Calculated properties

r²SCAN predicts that Ba3InRuIrO9 (space group P6_3mc) has a phonon free energy at 50 K of 53 meV atom⁻¹, a phonon free energy at 100 K of 50 meV atom⁻¹, a phonon free energy at 200 K of 36 meV atom⁻¹, a phonon free energy at 298 K of 14 meV atom⁻¹, a phonon free energy at 600 K of -93 meV atom⁻¹ and a phonon free energy at 1000 K of -291 meV atom⁻¹.
r²SCAN predicts that TlSb4F13 (space group I-4) has a phonon free energy at 50 K of 41 meV atom⁻¹, a phonon free energy at 100 K of 36 meV atom⁻¹, a phonon free energy at 200 K of 16 meV atom⁻¹, a phonon free energy at 298 K of -13 meV atom⁻¹, a phonon free energy at 600 K of -144 meV atom⁻¹ and a phonon free energy at 1000 K of -375 meV atom⁻¹.
r2SCAN+rVV10 predicts that RbPSe2S (space group Immm) has a phonon free energy at 50 K of 33 meV atom⁻¹, a phonon free energy at 100 K of 26 meV atom⁻¹, a phonon free energy at 200 K of 1 meV atom⁻¹, a phonon free energy at 298 K of -35 meV atom⁻¹, a phonon free energy at 600 K of -185 meV atom⁻¹ and a phonon free energy at 1000 K of -443 meV atom⁻¹.
r²SCAN gives Ca2Bi2O2S3 (space group C2/m) a phonon free energy at 50 K of 38 meV atom⁻¹, a phonon free energy at 100 K of 34 meV atom⁻¹, a phonon free energy at 200 K of 16 meV atom⁻¹, a phonon free energy at 298 K of -12 meV atom⁻¹, a phonon free energy at 600 K of -138 meV atom⁻¹ and a phonon free energy at 1000 K of -364 meV atom⁻¹.
r2SCAN+rVV10 predicts that CsIn7S9 (space group Pmmn) has a phonon free energy at 50 K of 32 meV atom⁻¹, a phonon free energy at 100 K of 26 meV atom⁻¹, a phonon free energy at 200 K of 5 meV atom⁻¹, a phonon free energy at 298 K of -27 meV atom⁻¹, a phonon free energy at 600 K of -167 meV atom⁻¹ and a phonon free energy at 1000 K of -412 meV atom⁻¹.
r2SCAN+rVV10 gives chromium trioxide (space group P2_1/c) a phonon free energy at 50 K of 81 meV atom⁻¹, a phonon free energy at 100 K of 78 meV atom⁻¹, a phonon free energy at 200 K of 65 meV atom⁻¹, a phonon free energy at 298 K of 45 meV atom⁻¹, a phonon free energy at 600 K of -47 meV atom⁻¹ and a phonon free energy at 1000 K of -223 meV atom⁻¹.
r²SCAN gives Cu3Mo2O8(OH)2 (space group P-1) a phonon free energy at 50 K of 97 meV atom⁻¹, a phonon free energy at 100 K of 95 meV atom⁻¹, a phonon free energy at 200 K of 85 meV atom⁻¹, a phonon free energy at 298 K of 68 meV atom⁻¹, a phonon free energy at 600 K of -17 meV atom⁻¹ and a phonon free energy at 1000 K of -181 meV atom⁻¹.
r²SCAN predicts that Nb3Au2 (space group I4/mmm) has a phonon free energy at 50 K of 26 meV atom⁻¹, a phonon free energy at 100 K of 21 meV atom⁻¹, a phonon free energy at 200 K of -1 meV atom⁻¹, a phonon free energy at 298 K of -34 meV atom⁻¹, a phonon free energy at 600 K of -179 meV atom⁻¹ and a phonon free energy at 1000 K of -431 meV atom⁻¹.
r²SCAN gives BaMo2O5(SeO3)2 (space group Cmc2_1) a phonon free energy at 50 K of 68 meV atom⁻¹, a phonon free energy at 100 K of 66 meV atom⁻¹, a phonon free energy at 200 K of 53 meV atom⁻¹, a phonon free energy at 298 K of 34 meV atom⁻¹, a phonon free energy at 600 K of -62 meV atom⁻¹ and a phonon free energy at 1000 K of -244 meV atom⁻¹.
r²SCAN predicts that BiMg2InO6 (space group R3) has a phonon free energy at 50 K of 66 meV atom⁻¹, a phonon free energy at 100 K of 65 meV atom⁻¹, a phonon free energy at 200 K of 57 meV atom⁻¹, a phonon free energy at 298 K of 42 meV atom⁻¹, a phonon free energy at 600 K of -40 meV atom⁻¹ and a phonon free energy at 1000 K of -204 meV atom⁻¹.
r²SCAN predicts that SrAu2Ga2 (space group P4/nmm) has a phonon free energy at 50 K of 18 meV atom⁻¹, a phonon free energy at 100 K of 10 meV atom⁻¹, a phonon free energy at 200 K of -20 meV atom⁻¹, a phonon free energy at 298 K of -61 meV atom⁻¹, a phonon free energy at 600 K of -234 meV atom⁻¹ and a phonon free energy at 1000 K of -522 meV atom⁻¹.
r²SCAN predicts that EuIr4In2Ge4 (space group I-42m) has a phonon free energy at 50 K of 27 meV atom⁻¹, a phonon free energy at 100 K of 22 meV atom⁻¹, a phonon free energy at 200 K of 0.0 meV atom⁻¹, a phonon free energy at 298 K of -33 meV atom⁻¹, a phonon free energy at 600 K of -177 meV atom⁻¹ and a phonon free energy at 1000 K of -429 meV atom⁻¹.
r2SCAN+rVV10 gives ethylene glycol (C2H6O2) a phonon free energy at 50 K of 239 meV atom⁻¹, a phonon free energy at 100 K of 238 meV atom⁻¹, a phonon free energy at 200 K of 232 meV atom⁻¹, a phonon free energy at 298 K of 224 meV atom⁻¹, a phonon free energy at 600 K of 181 meV atom⁻¹ and a phonon free energy at 1000 K of 91 meV atom⁻¹.
r²SCAN gives calcite lutetium borate a phonon free energy at 50 K of 93 meV atom⁻¹, a phonon free energy at 100 K of 92 meV atom⁻¹, a phonon free energy at 200 K of 83 meV atom⁻¹, a phonon free energy at 298 K of 68 meV atom⁻¹, a phonon free energy at 600 K of -9 meV atom⁻¹ and a phonon free energy at 1000 K of -162 meV atom⁻¹.
r²SCAN gives L10 VPt a phonon free energy at 50 K of 32 meV atom⁻¹, a phonon free energy at 100 K of 29 meV atom⁻¹, a phonon free energy at 200 K of 11 meV atom⁻¹, a phonon free energy at 298 K of -17 meV atom⁻¹, a phonon free energy at 600 K of -147 meV atom⁻¹ and a phonon free energy at 1000 K of -379 meV atom⁻¹.
r2SCAN+rVV10 predicts that Rb3Sc2Cl9 (space group R-3c) has a phonon free energy at 50 K of 26 meV atom⁻¹, a phonon free energy at 100 K of 20 meV atom⁻¹, a phonon free energy at 200 K of -5 meV atom⁻¹, a phonon free energy at 298 K of -41 meV atom⁻¹, a phonon free energy at 600 K of -195 meV atom⁻¹ and a phonon free energy at 1000 K of -458 meV atom⁻¹.
r²SCAN gives Rb2Zr3OF12 (space group R-3m) a phonon free energy at 50 K of 52 meV atom⁻¹, a phonon free energy at 100 K of 49 meV atom⁻¹, a phonon free energy at 200 K of 37 meV atom⁻¹, a phonon free energy at 298 K of 15 meV atom⁻¹, a phonon free energy at 600 K of -89 meV atom⁻¹ and a phonon free energy at 1000 K of -284 meV atom⁻¹.
r²SCAN gives MgZr(BO3)2 (space group R-3) a phonon free energy at 50 K of 100 meV atom⁻¹, a phonon free energy at 100 K of 99 meV atom⁻¹, a phonon free energy at 200 K of 94 meV atom⁻¹, a phonon free energy at 298 K of 82 meV atom⁻¹, a phonon free energy at 600 K of 18 meV atom⁻¹ and a phonon free energy at 1000 K of -117 meV atom⁻¹.
r²SCAN gives SrSc4Si5O17 (space group P21/m) a phonon free energy at 50 K of 87 meV atom⁻¹, a phonon free energy at 100 K of 86 meV atom⁻¹, a phonon free energy at 200 K of 80 meV atom⁻¹, a phonon free energy at 298 K of 67 meV atom⁻¹, a phonon free energy at 600 K of -4 meV atom⁻¹ and a phonon free energy at 1000 K of -150 meV atom⁻¹.
r2SCAN+rVV10 predicts that NaH2AsO4·H2O (space group P21/m) has a phonon free energy at 50 K of 156 meV atom⁻¹, a phonon free energy at 100 K of 155 meV atom⁻¹, a phonon free energy at 200 K of 147 meV atom⁻¹, a phonon free energy at 298 K of 133 meV atom⁻¹, a phonon free energy at 600 K of 66 meV atom⁻¹ and a phonon free energy at 1000 K of -69 meV atom⁻¹.
r²SCAN predicts that Co4SnSe8 (space group F-43m) has a phonon free energy at 50 K of 34 meV atom⁻¹, a phonon free energy at 100 K of 31 meV atom⁻¹, a phonon free energy at 200 K of 14 meV atom⁻¹, a phonon free energy at 298 K of -14 meV atom⁻¹, a phonon free energy at 600 K of -141 meV atom⁻¹ and a phonon free energy at 1000 K of -368 meV atom⁻¹.
r²SCAN predicts that Mn3Co20B6 (space group Fm-3m) has a phonon free energy at 50 K of 51 meV atom⁻¹, a phonon free energy at 100 K of 49 meV atom⁻¹, a phonon free energy at 200 K of 39 meV atom⁻¹, a phonon free energy at 298 K of 19 meV atom⁻¹, a phonon free energy at 600 K of -80 meV atom⁻¹ and a phonon free energy at 1000 K of -270 meV atom⁻¹.
r²SCAN predicts that ruthenium disulfide (space group Pnnm) has a phonon free energy at 50 K of 56 meV atom⁻¹, a phonon free energy at 100 K of 55 meV atom⁻¹, a phonon free energy at 200 K of 47 meV atom⁻¹, a phonon free energy at 298 K of 31 meV atom⁻¹, a phonon free energy at 600 K of -57 meV atom⁻¹ and a phonon free energy at 1000 K of -231 meV atom⁻¹.
r²SCAN gives La7Rh3 (space group P6_3mc) a phonon free energy at 50 K of 12 meV atom⁻¹, a phonon free energy at 100 K of 2 meV atom⁻¹, a phonon free energy at 200 K of -35 meV atom⁻¹, a phonon free energy at 298 K of -83 meV atom⁻¹, a phonon free energy at 600 K of -276 meV atom⁻¹ and a phonon free energy at 1000 K of -593 meV atom⁻¹.
r2SCAN+rVV10 gives LaGaSe2 (space group Cm) a phonon free energy at 50 K of 23 meV atom⁻¹, a phonon free energy at 100 K of 18 meV atom⁻¹, a phonon free energy at 200 K of -5 meV atom⁻¹, a phonon free energy at 298 K of -41 meV atom⁻¹, a phonon free energy at 600 K of -192 meV atom⁻¹ and a phonon free energy at 1000 K of -453 meV atom⁻¹.
r2SCAN+rVV10 predicts that Hg2CdS3 (space group Cmc2_1) has a phonon free energy at 50 K of 27 meV atom⁻¹, a phonon free energy at 100 K of 19 meV atom⁻¹, a phonon free energy at 200 K of -9 meV atom⁻¹, a phonon free energy at 298 K of -48 meV atom⁻¹, a phonon free energy at 600 K of -209 meV atom⁻¹ and a phonon free energy at 1000 K of -482 meV atom⁻¹.
r²SCAN gives L21 Co2FeAl a phonon free energy at 50 K of 48 meV atom⁻¹, a phonon free energy at 100 K of 46 meV atom⁻¹, a phonon free energy at 200 K of 37 meV atom⁻¹, a phonon free energy at 298 K of 18 meV atom⁻¹, a phonon free energy at 600 K of -80 meV atom⁻¹ and a phonon free energy at 1000 K of -269 meV atom⁻¹.
r²SCAN gives Ti3InN (space group Pm-3m) a phonon free energy at 50 K of 48 meV atom⁻¹, a phonon free energy at 100 K of 46 meV atom⁻¹, a phonon free energy at 200 K of 33 meV atom⁻¹, a phonon free energy at 298 K of 11 meV atom⁻¹, a phonon free energy at 600 K of -97 meV atom⁻¹ and a phonon free energy at 1000 K of -298 meV atom⁻¹.
r²SCAN gives Y3Mg2TiS8 (space group R-3m) a phonon free energy at 50 K of 39 meV atom⁻¹, a phonon free energy at 100 K of 37 meV atom⁻¹, a phonon free energy at 200 K of 22 meV atom⁻¹, a phonon free energy at 298 K of -2 meV atom⁻¹, a phonon free energy at 600 K of -119 meV atom⁻¹ and a phonon free energy at 1000 K of -333 meV atom⁻¹.
r2SCAN+U gives BaInVF6 (space group P3m1) a phonon free energy at 50 K of 39 meV atom⁻¹, a phonon free energy at 100 K of 34 meV atom⁻¹, a phonon free energy at 200 K of 15 meV atom⁻¹, a phonon free energy at 298 K of -14 meV atom⁻¹, a phonon free energy at 600 K of -144 meV atom⁻¹ and a phonon free energy at 1000 K of -374 meV atom⁻¹.
r²SCAN gives Nb2V2C3 (space group C2/m) a phonon free energy at 50 K of 76 meV atom⁻¹, a phonon free energy at 100 K of 75 meV atom⁻¹, a phonon free energy at 200 K of 68 meV atom⁻¹, a phonon free energy at 298 K of 55 meV atom⁻¹, a phonon free energy at 600 K of -20 meV atom⁻¹ and a phonon free energy at 1000 K of -173 meV atom⁻¹.
r2SCAN+rVV10 gives K6MnSe4 (space group P6_3mc) a phonon free energy at 50 K of 20 meV atom⁻¹, a phonon free energy at 100 K of 14 meV atom⁻¹, a phonon free energy at 200 K of -12 meV atom⁻¹, a phonon free energy at 298 K of -51 meV atom⁻¹, a phonon free energy at 600 K of -212 meV atom⁻¹ and a phonon free energy at 1000 K of -486 meV atom⁻¹.